Computed values

Calculations on Sr₂TiReO₆ [I4/m] with r²SCAN+U yield a max. atomic moment of 1.21 Bohr magnetons, a saturation magnetisation μ_0M_s of 0.00 T and a modulus of the electron spin polarization P(EF) of 0.0 %. Calculations on zinc titanium nitride [Pna2₁] with r2SCAN yield a calculated lowest direct bandgap of 3.06 eV. Calculations on MnTiO4 [I41md] with r²SCAN+U yield a ΔHf of -2.55 eV atom⁻¹. Calculations on Nd4As3H3 [I-43d] with r²SCAN+rVV10 yield a bulk elastic modulus of 75 GPa.